Compound & Case & Theory & Remark & log10 of the equilibrium fractional coverage by the intact molecule at 400 °C, ignoring reactions \\
\hline
pristine (100) surface of TiN & MoCl5 adsorbed on a full inhibitor layer of ethanol (bound by EtOH → C2H5O* + ½ H2; 6.7 per nm²), less one molecule per cell,, 1.78 nm² cell, gas at 10 Pa & transition-state theory on optB88-vdW//r²SCAN+rVV10 & not checked against measurements; with estimated vibrations & 0.0 \\